DFT results

## CaCdSe2 (P4/nmm), (001) surface
r2SCAN+rVV10 results
E_vac − E_VBM: 6.05 eV

## BaGe7N10 (Pc)
DD-RSH-CAM with spin-orbit coupling results
calculated band gap: 4.57 eV

## intermetallic PtTl2 (I4/mcm), (110) face
r²SCAN results
work function: 3.78 eV

## ordered InAs0.5P0.5 (P-4m2), (100) face
r²SCAN results
E_surf: 0.64 J/m²